First-principles data

dissociation of adsorbed CH₃CCHCCH₂ into adsorbed CH₃CCHCCH and H on the Co/Si-terminated CoSi(100) surface by optB88-vdW//rev-vdW-DF2 (remark: the same calculation in rev-vdW-DF2 missed its lab check) → energy barrier for the surface reaction from the adsorbed initial state 0.34 eV
aqueous cleavage of the Ge-O bond of GeH2(GeH3)-OH (a cluster model of germanium) by HF2⁻, microsolvated by 3 extra waters, 1 mol/L etchant, associative route, not the most favorable path found by PBE0-D3(BJ)/SMD//B3LYP-D4 (remark: this method missed its lab check; rough, as a constrained structure stands in for a saddle) → Gibbs energy of activation at 25 °C taken as the largest increase from the reactants or any preceding minimum 61.0 kJ mol⁻¹
O-covered Mo(110) (0.50 ML, threefold sites, 2×1), C atom (in C2H5O; bonded to 3 H and C) of reacted Si(OEt)4 (split into C6H15O3Si (on Mo and O) and C2H5O (on Mo)), adsorption density 0.89 nm⁻² by PBEsol ΔSCF on r²SCAN+rVV10 geometries (remark: its lab check passed, but had no case like this; other products may be lower) → BE(C 1s) relative to the Fermi edge with single-line experimental calibration 284.90 eV
single Ag atom on unsupported graphene with a six-carbon pore, one hexagon in size, whose 6 pore-edge atoms are substituted by O, at its adsorption site by r²SCAN+rVV10 → Bader charge on the Ag atom 0.07 e, local magnetic moment on the Ag atom from Hirshfeld partitioning 0.82 μB, net spin magnetization 1 μB, shortest Ag–O distance d_min 3.16 angstrom
amorphous In-Ga-Zn oxide (In:Ga:Zn = 1:3:6), 21 Ga atoms, defect-free, quenched sample 1 by r2SCAN (remark: such values missed their lab check; a learned potential made the glass) → site-averaged absolute value of C_Q for ⁷¹Ga (all Ga sites) 19.0 MHz, ⟨abs(C_Q)⟩ of ⁷¹Ga over the 18 sites with 4 Ga–O bonds each 19.2 MHz, ⟨abs(C_Q)⟩ of ⁷¹Ga over the 3 sites with 5 Ga–O bonds each 17.6 MHz
GeEt4 adsorbed on α-cristobalite SiO2(101) with 4.9 single silanols per nm², not dissociated, surface concentration 0.61E14 cm-2 by rev-vdW-DF2//r²SCAN+rVV10 (remark: the same calculation in r2SCAN+rVV10 missed its lab check) → Ead (negative values indicate attraction to the surface) -0.53 eV
gas-phase reaction In(OEt)3 + NH3 → In(NH2)(OEt)2 + EtOH by r²SCAN-D4//PBE0-D3(BJ) (remark: not checked against measurements) → reaction enthalpy change, ΔH_rxn (298 K) 21.9 kJ mol⁻¹
NiSi in Pnma, free-standing 0.17 nm thick (010) film, 1 atomic layer, 300 K, current along [100] by RPBE on rescaled r²SCAN geometries (remark: not checked against measurements; as cut, the layer is separate chains rather than a bonded sheet; partly reconstructed from the ideal cut) → ballistic Landauer conductance per width 1.81 G₀/nm, ballistic conductance per unit cross-sectional area 0.829 ×10¹⁵ S/m², per-area ballistic conductance ratio (G/A)/(G/A)_bulk 1.30, σ/σ_bulk in the constant relaxation time approximation with τ = τ_bulk 0.677